Computed values

| Compound | Symmetry | Theory | Bulk modulus B0 [GPa] |
|---|---|---|---|
| Ca3Ag2Zn2P4 | P-3m1 | HSE06 hybrid DFT | 68 |
| MoAu3 | R-3m | GGA-PBEsol | 199 |
| MgIrZn2 | P4/mmm | GGA-PBEsol | 135 |
| Mg2CdZn2Te5 | I-4m2 | PET-OMAD-S (machine-learned potential) | 40 |